Calculated properties

hybrid DFT (HSE06) gives V_O near the Al2O3/Al0.25Ga0.75N(0001) interface (1.1 Å into the amorphous Al2O3 from interface 2, the N face, (000-1), of Al0.25Ga0.75N against Al2O3, total charge +2, reaction: among the atoms of H in the O vacancy + H on a nearby anion, a step that breaks Al-O, Al-O, O-Al and O-H and forms O-H) (remark: one path at one site in one model; a more direct path may be much lower; not checked against measurements) an energy barrier from the initial state to the transition state of 1.75 eV and a reverse barrier of 2.09 eV.

r²SCAN+rVV10 predicts that layered hexagonal (held flat) Al0.67Sc0.33N with Zn on 8.33% of the cation sites and O on 8.33% of the anion sites (stress-free, one quasi-random Al28Sc16Zn4N44O4 cell) has an ECN of N of 4.5, a mean bond distance of N to its bonded neighbours of 2.010 angstrom, an ECN of O of 4.2 and a mean bond distance of O to its bonded neighbours of 2.075 angstrom.

r²SCAN+rVV10 predicts that a surface O atom (bonded to H and Ti, and to Ti of the adsorbate; donating an H bond to O; 0.2 Å below the adsorbate-free surface's top heavy atom) beside the adsorbed product of the step O-H* + TiF4 → O-TiF3* + HF on hydroxylated anatase TiO2(001) surface (4.7 terminal OH/nm²) (coverage = 0.78/nm2) (remark: the real surface's full reconstruction is left out; the product may have lower forms) has a bonded O–H distance of 0.99 angstrom, a bonded O–Ti distance of 1.87 angstrom, an O(surface)-Ti(adsorbate) bond distance of 2.17 angstrom and a H···O distance of the donated hydrogen bond of 1.84 angstrom.

DFT (PBEsol) gives a periodically ordered alloy containing 1 Ta_W per 16 W lattice sites in tungsten (W) [#229] (neutral W15Ta supercell, space group Pm-3m) an average lattice parameter a referred to the host unit cell of 3.160 angstrom.

PBE0-D3(BJ)//ωB97X-D3(BJ) gives the gas-phase dissociation LaH(NEtMe)2 → La(NEtMe)2 + H (remark: not checked against measurements) a dissociation energy at 0 K of 2.82 eV.

DFT (r2SCAN) predicts that Mg on Si's site near Si on Co's site in CoSi2 [Fm-3m] has a distance from the Mg defect atom to the nearest Si site of the perfect lattice of 0.09 angstrom.

binary-encounter-Bethe (BEB) theory on G0W0 levels//ωB97X-D3(BJ) gives gaseous NbCl5(OMe2) (name: pentachloro(dimethyl ether)niobium) (remark: not checked against measurements) a Maxwellian electron-impact ionization rate coefficient at Te = 2 eV of 5.9e-16 m³/s, a Maxwellian electron-impact ionization rate coefficient at Te = 3 eV of 5.6e-15 m³/s, a Maxwellian electron-impact ionization rate coefficient at Te = 5 eV of 3.9e-14 m³/s and a Maxwellian electron-impact ionization rate coefficient at Te = 10 eV of 2.1e-13 m³/s.

r²SCAN+rVV10 on rescaled PBEsol geometries gives a large monolayer island on the (100) surface of Ni [Fm-3m] (unreconstructed, Wulff shape at 0 K from the step along [010] and the step along [011]) (remark: this method missed its lab check) an island width ratio w_max/w_min of 1.41, a L_step/L_total for island edges along [010] of 0.0 % and a L_step/L_total for island edges along [011] of 100 %.

hybrid DFT (HSE06) gives a Si vacancy near the interface of HfO2/SiO2 on Si(110) (2.8 Å into the Si from interface 1, the upper (110) face of Si against SiO2, at a site bonded to 4 Si) (remark: one site in one model; one charge is only metastable; this method missed its lab check; includes rebonding) a vertical transition level relative to the Si valence band maximum, q = -2 → -1 of 0.75 eV, an E(q = -1, geometry of q = -2) − E(q = -1, relaxed geometry) of 0.42 eV and a configuration coordinate displacement ΔQ for the -1/-2 transition of 17.8 amu^½ Å.

hybrid DFT (HSE06) gives an yttrium–carbon defect pair (Y_Zr–C_O) in baddeleyite (zirconium dioxide) (charge 0, spin 1/2, on the O site with 3 Zr at a mean 2.09 Å, about C1 symmetry, nucleus: Zr with 7 O at 2.07 to 2.26 Å, 3.12 Å from the atom with the most spin) (remark: the isotropic part is numerically unsure by about 3 MHz; the isotropic part lacks core polarization) a ⁹¹Zr principal hyperfine coupling constant of smallest magnitude of -6.99 MHz, a zirconium-91 principal hyperfine coupling (intermediate in magnitude) of -7.60 MHz and a largest-magnitude principal value of the ⁹¹Zr hyperfine tensor of -10.3 MHz.

DFT (r2SCAN) predicts that an O atom (bonded to 2 In and 1 Zn; 3.82 Å from the defect) at interstitial H (charge -1; as a hydroxyl; nearest metals In at 2.5 Å, Zn at 2.7 Å, Zn at 2.7 Å, In at 3.6 Å and Ga at 3.6 Å) in amorphous InGaZnO4 of low density (4.75 g/cm³) (remark: such values missed their lab check; a learned potential made the glass; metals trap two of the electrons, and in HSE06 such forms are almost never as stable as charge +1) has a ¹⁷O quadrupole coupling constant (C_Q) of 4.31 MHz and an electric-field-gradient (EFG) asymmetry η of 0.20.

HSE06 on r²SCAN geometries gives an O atom (bonded to 2 In, 1 Ga and 1 Zn at 1.88 to 2.22 Å) in amorphous oxide with a metal composition of In:Ga:Zn = 1:3:2 (defect-free, melt-quenched sample 8) (remark: such values missed their lab check; a learned potential made the glass; the sign means little, as η is near 1) a ¹⁷O quadrupole coupling constant (C_Q) of 3.08 MHz.

rev-vdW-DF2 predicts that SiH2Cl on Ru/Si-terminated CsCl-type RuSi(110) precovered with 14.4 Si atoms per square nanometre (0.97 nm² surface supercell) (remark: the surface itself rearranges) has a shortest bond between an Si atom of the adsorbate and an Si atom of the surface of 2.35 angstrom, an intramolecular Si–H bond length of the adsorbed species of 1.50 angstrom and an intramolecular Si–Cl bond length of the adsorbed species of 2.10 angstrom.

HSE06 ΔSCF on r²SCAN+rVV10 geometries predicts that a surface Hf atom (bonded to 6 O, and to N of the adsorbate; 2.0 Å below the adsorbate-free surface's top heavy atom) beside intact adsorbed SiH2(NMe2)2 on hydroxylated monoclinic HfO2(-111), with 2.3 terminal OH and 2.3 bridging OH per nm² (coverage 0.76 per nm²) (remark: its lab check passed, but had no case like this; a bond of the surface opens; less sure for a transition metal in a compound) has a Hf 4f7/2 core-level shift with respect to the substrate line of 0.41 eV.

r²SCAN+rVV10//rev-vdW-DF2 gives Mo(PF3)6(g) + 2 SiHCl3(g) + 2 H2(g) → MoSi2(s) + 6 PF3(g) + 6 HCl(g) (remark: this method missed its lab check, putting depositions too far uphill) a ΔG at 200 °C with each gas at 1 bar of 1.87 eV, a ΔG at 300 °C with each gas at 1 bar of 0.77 eV and a ΔG at 400 °C with each gas at 1 bar of -0.32 eV.

rev-vdW-DF2//r²SCAN+rVV10 gives the reaction I(g) → I(surface) on initially unpassivated niobium (110) surface with iodine adsorbed to an areal density of 9.8 atoms/nm² (surface unit cell of 0.92 nm²) (remark: r2SCAN+rVV10 missed its lab check; a rebuilt layer, which a real surface needn't reach) a mean reaction energy between zero coverage and this coverage of -3.07 eV.

hybrid DFT (HSE06) predicts that a hydrogen–silver defect pair (H_i–Ag_Zn) in wurtzite zinc oxide (charge +1, spin 1/2, about Cs symmetry, nucleus: Ag with 3 O at 2.02 to 2.17 Å and 1 H at 2.05 Å, part of the defect and with the most spin) (remark: sensitive to the k-mesh) has a Voronoi spin population of the atom of 0.393 electrons, a Ns↑ − Ns↓ in the atom's PAW sphere of 0.003 electrons, an integrated p spin density inside the atomic PAW sphere of 0.003 electrons and an integrated d spin density inside the atomic PAW sphere of 0.365 electrons.

r²SCAN with half a core hole gives an O atom (neighbours Ga at 1.85 Å (which has 4 O), Ga at 1.88 Å (4 O), Ga at 1.89 Å (5 O); 3.83 Å from the defect) at an O vacancy (charge +2; the missing O was bonded to 1 In and 2 Ga; nearest metals Ga at 2.1 Å, In at 2.1 Å, Ga at 2.6 Å, Ga at 3.0 Å and In at 3.5 Å) in amorphous oxide with a metal composition of In:Ga:Zn = 1:4:1 (remark: such values missed their lab check; a learned potential made the glass) a shift in the O K-edge absorption threshold with respect to the same atom without the defect of 0.38 eV and a centre-of-gravity shift of the O K-edge absorption spectrum with respect to the same atom in the defect-free cell of -0.27 eV.

rev-vdW-DF2 predicts that the reaction SiH2Cl2* → SiHCl2* + H* on Si-terminated Mo3Si(110) precovered with 5.9 I per nm² (1.35 nm² cell) (remark: not checked against measurements; an adsorbed state may be short-lived) has a reaction energy for separately adsorbed reactants and products of 0.88 eV.

harmonic transition-state theory on r²SCAN+rVV10//rev-vdW-DF2 gives the reaction Ir(MeCp)(cod)* + O* → Ir(cyclo[CCH2CH2CHCHCH2CH2CH])(MeCp)* + OH* on Ir(111) precovered with 5.0 O per nm² (1.61 nm² cell, cod: 1,5-cyclooctadiene) (remark: the same calculation in rev-vdW-DF2 missed its lab check on clean surfaces' barriers; may be too fast, as any rise to the separated fragments isn't counted) a log10 of the forward rate constant in s⁻¹ at 200 °C, per site at unit coverages of 3.8, a log10 of the forward rate constant in s⁻¹ at 300 °C, per site at unit coverages of 5.4 and a log10 of the forward rate constant in s⁻¹ at 400 °C, per site at unit coverages of 6.6.

rev-vdW-DF2 gives the reaction Ru(CH3NC(CH3)NCH2)(Me-amd)(CO)2* → Ru(Me-amd)(CO)2* + CH3NC(CH3)NCH2* on Al/Ru-terminated RuAl(110) (Me-amd: N,N'-dimethylacetamidinate) (remark: this method puts whole depositions too far uphill) a reaction energy for separately adsorbed reactants and products of -0.36 eV.

LAK on r²SCAN geometries gives MgZnO2(Pmc21):Sb_Zn 6.25%, 1.3×10²¹ cm⁻³ (ordered alloy, neutral dopants (periodic supercell), pristine r2SCAN lattice, site symmetry Cs, spin-orbit coupling excluded) (remark: not checked against measurements; another form is close in energy, and other methods may prefer it) a shift of the lowest split CBM level upon doping of -2.051 eV, a fraction of conduction-band-edge spectral weight in the lowest of the split levels of 18 %, a conduction band edge shift ΔEc on doping (second-lowest split level) of 0.347 eV and a spectral weight of the second-lowest level formed by splitting of the conduction band edge Ec of 76 %.

HSE06+D3(BJ) gives the sulfur vacancy with an added hydrogen atom near the interface of amorphous SiO2 deposited on monolayer MoS2 (1L-MoS2 side of interface 1, defect-interface separation 1.5 Å) (remark: one site in one model; this method missed its lab check) a CTL (+1/0) referenced to the VBM of single-layer MoS2 of 0.61 eV and a CTL (0/-1) referenced to the VBM of single-layer MoS2 of 1.39 eV.

transition-state theory on HSE06-D3(BJ)//r²SCAN+rVV10 gives the ligand transfer F* + In(CH3)3 → CH3* + InF(CH3)2, which hands CH3 to a top Si atom (originally bonded to 3 N and 1 F) on (0001) face of beta-Si3N4 bearing 6.0 fluorine atoms and 6.0 NH per square nanometer (surface unit cell of 1.50 nm²) (remark: r2SCAN+rVV10 missed its lab check on barriers; a higher saddle may lie on the way) a log10 of the rate per empty site in s⁻¹ for gas-phase reactant at 1 Torr crossing the barrier at 150 °C of -17.0, a log10 of the rate per empty site in s⁻¹ for gas-phase reactant at 1 Torr crossing the barrier at 250 °C of -14.0, a log10 of the rate per empty site in s⁻¹ for gas-phase reactant at 1 Torr crossing the barrier at 350 °C of -11.9, a log10 of the kinetic constant in s⁻¹ for the adsorbed molecule passing over the barrier at 150 °C of -11.5, a log10 of the kinetic constant in s⁻¹ for the adsorbed molecule passing over the barrier at 250 °C of -7.2 and a log10 of the kinetic constant in s⁻¹ for the adsorbed molecule passing over the barrier at 350 °C of -4.3.

r²SCAN on r²SCAN+rVV10 geometries gives the reaction Ge-Se + NH3 → Ge-NH2 + H-Se of one molecule with one Ge-Se bond in amorphous-phase GeSe (for one 2.51 Å Ge–Se bond selected for low product energy, attacked Ge coordinated by 3 Se, leaving Se by 2 Ge, Ge–Se–Ge angle 101°) (remark: barely checked against measurements; a learned potential made the glass; probably about 0.2 eV too low, to judge by coupled cluster on molecules; the attacked bond doesn't fully break) a reaction barrier measured from the free molecule and the empty glass of 1.63 eV and an Ea (from the molecule's lowest state next to the bond) of 1.24 eV.

HSE06 on r²SCAN geometries gives a Zn atom (bonded to 4 O at 1.86 to 2.21 Å) in a-GaZnO (Ga:Zn = 1:5) (defect-free, melt-quenched sample 4) (remark: such values missed their lab check; a learned potential made the glass) a C_Q (e²qQ/h) of ⁶⁷Zn of 49.7 MHz.

HSE06 (relaxed in HSE06) predicts that fluorine interstitial (F_i) in amorphous Ga-Zn oxide with Ga:Zn = 1:1 (Fermi energy at EC, chemical potential set by ½F2) (remark: a learned potential made the glass; not checked against measurements) has a SD of E_form over sites (charge state -1) of 0.31 eV.

HSE06 on r²SCAN geometries predicts that an O atom (bonded to 1 In and 3 Zn; 3.34 Å from the defect) at an O vacancy holding two H (charge +2; as one H on metal and a hydroxyl; the missing O was bonded to 3 In and 1 Zn; nearest metals Zn at 1.9 Å, In at 2.1 Å, In at 2.2 Å, Ga at 3.7 Å and In at 3.8 Å) in amorphous oxide with a metal composition of In:Ga:Zn = 2:1:2 (remark: such values missed their lab check; a learned potential made the glass) has a ¹⁷O quadrupole coupling constant (C_Q) of 2.91 MHz.

PBEsol ΔSCF on r²SCAN+rVV10 geometries predicts that a surface O atom (bonded to 3 La, and to Al of the adsorbate; 0.7 Å below the adsorbate-free surface's top heavy atom) beside the adsorbed product of the step O-H* + AlMe2Cl → O-AlMeCl* + CH4 on hydroxyl-terminated hexagonal La2O3(0001) with a surface OH density of 10.0 nm⁻² (coverage = 0.83/nm2) (remark: its lab check passed, but had no case like this; one of several forms of this termination; the surface is metastable, as it has a lower form; the substrate's O line converged slowly; the product may have lower forms; a little less sure, as it converged slowly) has an O 1s core-level shift with respect to the substrate line of 0.72 eV.

LDA on PBEsol geometries gives disorder due to antisite defects in Al2Ti [#65] (Bragg–Williams order parameter -0.01, with 1 for perfect order and 0 for complete disorder, initialized ferromagnetically) (remark: relaxed without spin) an average magnitude of the atomic magnetic moments of 0.00 Bohr magnetons and a largest local magnetic moment magnitude of 0.00 Bohr magnetons.

DFT (PBEsol) predicts that the band of the C-C stretch of CH3 bonded to C (mixed with the skeletal bend at C bonded to three C and Hf; 2 modes per cell) at the reacting site after the step O-H* + Hf(MeCp)2Me(OMe) → O-Hf(MeCp)2Me* + MeOH on (101) surface of α-cristobalite SiO2 with 4.9 Q³ silanols/nm² (1.6 nm² supercell) (remark: the product may have lower forms) has an average interatomic distance in the bonds that stretch of 1.493 angstrom.

HSE06 on r²SCAN geometries gives Ir_i in amorphous Sc2O3 (charge state +1, averaged over cells) (remark: not checked against measurements; a learned potential made the glass; a saddle is unconfirmed; a lower path may be missing) a diffusion barrier for 10 Å of travel starting at the global-minimum site of 3.64 eV.